crystal, space group, theory, remark, computed band gap [eV]
Co2Ni, I41/amd, HSE06, -, 0.0
PtPd₃Au₂, P4/mmm, HSE06, -, 0.0
Mn₂AlO₆, P3̄1m, HSE06, "doubtful: the run may have ended in a false, metastable or unconverged electronic or spin state", 0.0
P4N6O, Pnnm, HSE06, -, 6.0